Computed values

| compound | space group | case | method | remark | result |
|---|---|---|---|---|---|
| Ca3AlO | Pm-3m | -0.5% axial strain in the [110] direction | r²SCAN | doubtful: the k-mesh, or the interpolation on it, may be too coarse | E_strained − E_unstrained 0.168 meV per atom; applied uniaxial stress (σ > 0 for tension) -0.477 GPa |
| Hf2ZrTiO8 | Cmm2 | (001) plane strained biaxially by +1.2% | CHGNet 0.3.0 (machine-learned potential) | - | E_strained − E_unstrained 3.603 meV per atom; avg. in-plane stress (+ = tension) 3.859 GPa |